{"compound": "barium silver gold telluride (BaAgAuTe2)", "space_group": "No. 67", "method": "PET-OMAD-S (machine-learned potential)", "lowest optical-branch frequency at the BZ center (negative for an imaginary mode) [cm⁻¹]": -38.37}
{"compound": "pyrochlore Ca2Ta2O7", "system": "-4.5% uniaxial strain parallel to [111]", "method": "r²SCAN", "lowest optical-branch frequency at the BZ center (negative for an imaginary mode) [cm⁻¹]": 22.81, "orientationally averaged electronic relative permittivity εr,∞": 4.511, "polarization-averaged long-wavelength refractive index": 2.124, "signed birefringence (nε − nω)": -0.028}
{"compound": "lithium bismuth hydride (LiBiH6)", "space_group": "No. 149", "method": "HSE06", "lowest optical-branch frequency at the BZ center (negative for an imaginary mode) [cm⁻¹]": 212.0}
{"compound": "Cd5SSe2Te2", "space_group": "No. 160", "method": "PET-OMAD-S (machine-learned potential)", "lowest optical-branch frequency at the BZ center (negative for an imaginary mode) [cm⁻¹]": 36.33}
{"compound": "intermetallic Rh3CuTi4", "space_group": "No. 123", "method": "PBEsol", "lowest optical-branch frequency at the BZ center (negative for an imaginary mode) [cm⁻¹]": 68.90}
{"compound": "ZrSi2-type HfSi2", "system": "under biaxial strain of +1.5% in the (010) plane", "method": "PBEsol", "lowest optical-branch frequency at the BZ center (negative for an imaginary mode) [cm⁻¹]": 108.5}
{"compound": "intermetallic TaNiCo4", "space_group": "No. 216", "method": "EAM (force field)", "lowest optical-branch frequency at the BZ center (negative for an imaginary mode) [cm⁻¹]": -54.50}
{"compound": "Ca3AlO4F", "space_group": "No. 140", "method": "SevenNet-0+D3(BJ) (machine-learned potential)", "lowest optical-branch frequency at the BZ center (negative for an imaginary mode) [cm⁻¹]": 75.33}